Compound & Symmetry & System & Theory & Cell volume per atom [A^3/atom] \\
\hline
RuNiSi4 & R-3m & at 2.5 GPa & PET-OMAD-S (machine-learned potential) & 13.7 \\
SrCa3Si8 & C222 & uniaxial [010] strain of -3.6% & DFT (r2SCAN) & 20.9 \\
ZrPdSi2 & Pmc21 & - & PET-MAD-S 1.6 (machine-learned potential) & 16.4 \\
DyMn4Cu5Pb2 & P4/mbm & - & DFT (PBE) & 16.4 \\
B6N5As & R32 & - & GFN1-xTB (tight binding) & 10.2 \\
Zn2NCl & R3m & +1% equibiaxial strain in (0001) & PBE+D3(BJ) & 16.7 \\
WMoO5 & I4mm & - & PET-OMat-S (machine-learned potential) & 18.7 \\
RuRh2CoAl4 & P4mm & -1.5% equibiaxial strain in (001) & DFT (PBEsol) & 12.5 \\
TiSn2S3Se3 & P3m1 & -1.5% equibiaxial strain in (0001) & PET-OMat-S+D3(BJ) (machine-learned potential) & 22.4 \\
layered perovskite Sr2MoO4 & I4/mmm & - & DFT (PBEsol) & 13.8 \\
SnSi4C3Ge2 & P3m1 & at 2.5 GPa & DFT (PBEsol) & 14.9 \\
HfZr2SiO8 & P-42m & at a pressure of 7.5 GPa & PET-OMat-S (machine-learned potential) & 10.4 \\